Relaxed structures from a DFT study of the gas-phase protolysis IrF6 + PH3 → Ir(PH2)F5 + HF

They can include metastable forms and fragments. Learned potentials proposed many of the starting structures.

A free molecule (5 F, 2 H, 1 Ir and 1 P atoms, doublet), relaxed in ωB97X-D3(BJ):
9
pbc="F F F"
Ir 0.645 0.239 0.242
F -0.159 0.781 1.872
F 1.505 -1.122 1.132
F 1.467 -0.316 -1.376
F 1.998 1.515 0.489
F -0.279 1.589 -0.678
P -1.229 -0.956 -0.292
H -1.497 -1.188 -1.652
H -2.452 -0.542 0.263

A free molecule (5 F, 2 H, 1 Ir and 1 P atoms, quartet), relaxed in ωB97X-D3(BJ):
9
pbc="F F F"
Ir -0.607 0.031 0.414
F -1.751 0.194 1.898
F -2.11 -0.201 -0.7
F -0.613 1.845 0.058
F 0.863 0.271 1.596
F -0.443 -1.803 0.589
P 0.976 -0.142 -1.29
H 1.897 -1.192 -1.121
H 1.787 0.997 -1.444

The products' complex (6 F, 3 H, 1 Ir and 1 P atoms, quartet), relaxed in ωB97X-D3(BJ):
11
pbc="F F F"
Ir -0.169 -0.883 0.611
F 0.49 0.098 2.028
F 0.484 -2.513 1.289
F -1.782 -1.178 1.526
F 1.531 -0.685 -0.289
F 1.328 1.439 -1.498
F -0.86 -1.659 -0.913
P -1.007 1.158 -0.223
H 1.614 0.601 -1.119
H -0.392 2.349 0.19
H -1.237 1.272 -1.602

The reactants' complex (6 F, 3 H, 1 Ir and 1 P atoms, quartet), relaxed in ωB97X-D3(BJ):
11
pbc="F F F"
Ir 1.06 0.476 0.697
F 1.659 1.583 -0.636
F 1.304 1.791 1.99
F 0.324 -0.686 1.922
F 2.781 -0.131 1.057
F 0.728 -0.899 -0.664
F -0.77 1.052 0.285
P -1.422 -0.54 -1.136
H -2.633 0.141 -1.368
H -1.371 -1.5 -2.166
H -1.662 -1.286 0.018

An intermediate (6 F, 3 H, 1 Ir and 1 P atoms, quartet), relaxed in ωB97X-D3(BJ):
11
pbc="F F F"
Ir 1.237 0.659 0.479
F 2.349 -0.787 0.666
F 2.574 1.606 -0.436
F 0.599 -0.217 -1.311
F 1.777 1.429 2.057
F -0.145 -0.313 1.361
F 0.019 1.985 0.106
P -2.111 -1.224 -0.735
H -2.71 -1.069 0.528
H -3.258 -1.471 -1.52
H -0.331 -0.598 -1.195
